Simulation summary

We ran DFT (LDA) on InKRb2I2Br2 [P2/m, No. 10] (remark: doubtful) and found that its me* is 0.50 mₑ.
When SnAcMgBr [R-3m, No. 166] is calculated with rVV10, the me* is 0.47 mₑ.
We ran DFT-PBEsol on HgSc2SeTe3 [P1] and found that its me* is 0.40 mₑ.
We ran DFT-PBEsol on Al4NP3 [Cm, No. 8] (remark: doubtful) and found that its me* is 0.39 mₑ.
We ran HISS on PbAg2SiS3Se [P1] and found that its me* is 0.63 mₑ.
When InSc2Y3N6 [P3m1, No. 156] is calculated with DFT (r2SCAN), the me* is 0.35 mₑ.
When Cd2Zn3Te5 [I-4m2] is calculated with DFT-PBEsol, the me* is 0.07 mₑ.
When In2KCs2I5 [C2/m, No. 12] is calculated with DFT (LDA), the me* is 0.67 mₑ.
When potassium germyl [P2_1/m, No. 11] is calculated with DFT (r2SCAN), the me* is 0.61 mₑ.
When SnCdCuAgSe2S2 [P1, No. 1] is calculated with hybrid DFT (HSE06), the me* is 0.12 mₑ.
We ran hybrid DFT (HSE06) on Zn3Mg2STe4 [R3m, No. 160] and found that its me* is 0.22 mₑ.
We ran DFT (LDA) on Al3GaSb4 [P-4m2, No. 115] and found that its me* is 0.14 mₑ.
When ZnLiCsO2 [P3m1, No. 156] is calculated with DFT-PBEsol, the me* is 0.30 mₑ.
When Mg2PbI6 [C2/m] is calculated with DFT (LDA), the me* is 0.44 mₑ.
We ran DFT (r2SCAN) on SnThRb2S4 [P2/m, No. 10] and found that its me* is 0.86 mₑ.
When NaKH4N2 [Pm, No. 6] is calculated with hybrid DFT (HSE06), the me* is 0.46 mₑ.
We ran TASK on InAlBAs3 [Pmn21] and found that its me* is 0.37 mₑ.
When RuLiF6 [P312, No. 149] is calculated with DFT (r2SCAN), the me* is 5.95 mₑ.
We ran MVS on CdZrN2 [R-3m] and found that its me* is 0.81 mₑ.
When ZnP2 [Pna21] is calculated with DFT-PBEsol, the me* is 0.49 mₑ.
When AlB4N5 [I-4m2] is calculated with MVS, the me* is 0.48 mₑ.
When PbB2SiO6 [R-3, No. 148] is calculated with DFT (r2SCAN), the me* is 1.39 mₑ.
When Pb4MgSe2S3 [Imm2, No. 44] is calculated with DFT (r2SCAN), the me* is 0.23 mₑ.
When TlKS [P3m1, No. 156] is calculated with DFT-PBEsol, the me* is 0.28 mₑ.
We ran r2SCAN+SOC on Cd4S2SeTe [Amm2, No. 38] and found that its me* is 0.11 mₑ.
When Al2BNP2 [Cm, No. 8] is calculated with optPBE-vdW (remark: doubtful), the me* is 0.42 mₑ.
We ran r2SCAN+rVV10 on Ag2CaSiSTe3 [Cm, No. 8] (remark: doubtful) and found that its me* is 0.27 mₑ.
We ran DFT-PBEsol on Cd6SSeTe4 [P3m1, No. 156] (remark: doubtful: the gap is so narrow that the bands may be inverted) and found that its me* is 0.05 mₑ.
We ran DFT-PBEsol on SnPbCa2O6 [P2_1/c, No. 14] and found that its me* is 0.47 mₑ.
We ran HSE06+D3(BJ) on Hg3Sb2Cl2 [P-1, No. 2] and found that its me* is 0.11 mₑ.
We ran DFT-PBEsol on CsRb3Pb4Br12 [Pm] and found that its me* is 0.59 mₑ.
When Mg2TiGeO6 [R3] is calculated with AM05, the me* is 1.22 mₑ.